According to rev-vdW-DF2, the bond-breaking step N₂H₄* → NH₂NH* + H* on iodine-precovered molybdenum (321), 6.3 I nm⁻² (periodic surface cell of 1.11 square nanometres) (remark: this method missed its lab check on clean surfaces' barriers; the barrier may be too high, as the path starts above the reactants' lowest state; any barrier to entering the layer is left out) has an energy of the transition state relative to the gas-phase reactant of -0.78 eV.

According to optB88-vdW//rev-vdW-DF2, the reaction (CH3)2NNH2* → N(CH3)2* + NH2* on Rh(111) precovered with 1.3 hfac per nm² (1.57 nm² cell, hfac: hexafluoroacetylacetonate) (remark: the same calculation in rev-vdW-DF2 missed its lab check on clean surfaces' barriers; any barrier to entering the layer is left out) has an energy of the transition state relative to the gas-phase reactant of -1.73 eV.